Computed values

When rhombohedral Li<sub>4</sub>NCl (space group R-3m, No. 166) (-1% biaxial strain in the (0001) plane) is calculated with DFT-PBE, the effective mass of electrons is 0.40 m_0.
When rhombohedral NbTaAgLiO<sub>6</sub> (space group R3, No. 146) (+1% uniaxial strain along [1-100]) is calculated with DFT-PBEsol (remark: doubtful), the effective mass of electrons is 1.19 m_0.
When PbAl2TiO6 (space group I-42m) is calculated with AM05, the effective mass of electrons is 1.46 m_0.
We ran DFT-PBE on chalcostibite CuSbS<sub>2</sub> (+1.6% biaxial strain in the (001) plane, other dimensions held) and found that its effective mass of electrons is 0.43 m_0.
We ran DFT-PBEsol on TaSbO5 (space group I4mm) (at 8 GPa) and found that its effective mass of electrons is 1.24 m_0.
We ran r²SCAN+D3(BJ) on tetragonal SnF<sub>4</sub> (space group I4/mmm, No. 139) (+0.8% biaxial strain in the (001) plane) and found that its effective mass of electrons is 0.57 m_0.
When 8H-ZnS (space group P6<sub>3</sub>mc, No. 186) (-0.8% biaxial strain in the (0001) plane) is calculated with DFT (LDA), the effective mass of electrons is 0.17 m_0. Experiment gives unstrained ZnS (phase not stated) an electron mass of 0.28 m_e (at Γ).
We ran DFT-PBE on Cs2PbZnBr6 (space group I4/m) and found that its effective mass of electrons is 0.29 m_0.
We ran DFT-r2SCAN on rhombohedral MgBe<sub>3</sub>S<sub>2</sub>Te<sub>2</sub> (space group R3m, No. 160) and found that its effective mass of electrons is 0.41 m_0.
We ran PBE+D3(BJ) on monoclinic Al<sub>6</sub>P<sub>3</sub>As<sub>2</sub>Sb (space group C2, No. 5) (+3.6% shear strain between [010] and [001]) and found that its effective mass of electrons is 0.29 m_0.
We ran DFT-PBEsol on an atomically thin sheet of BiScSb<sub>2</sub>Te<sub>6</sub> (remark: doubtful) and found that its effective mass of electrons is 0.25 m_0.
We ran DFT-PBEsol on an atomically thin sheet of ordered WS<sub>0.5</sub>Se<sub>1.5</sub> (+1.6% uniaxial strain in its plane, at right angles to a shortest lattice vector) and found that its effective mass of electrons is 0.37 m_0.